{"formula": "monoclinic ScIBr₂", "sg": "C2/m", "xc": "r2SCAN+rVV10", "volume per atom [Å^3/atom]": 33.0}